Task: estimate the PBEsol result for orthorhombic Si2CSn (Pmm2, no. 25) (at 1.5 GPa) (remark: doubtful: the average over energy may be far from the value at the Fermi level itself, and can even change the other way).
Answer: density of states within about 0.2 eV of the Fermi level 0.406 states/eV per atom

Q: What does rVV10 give for C6H2F4 (P21/c) (at 4 GPa) (remark: without LO-TO splitting)?
A: The highest zone-center phonon frequency is 3209 cm-1.

Q: What does SCAN+rVV10 give for tetragonal CdCa2H6 (I4/mmm, no. 139)?
A: The formation energy is -0.3 eV/atom.

Q: What does r2SCAN give for orthorhombic Al2CoCu2Nb (Pmma, no. 51)?
A: The density of states within about 0.4 eV of the Fermi level is 0.539 states/eV per atom.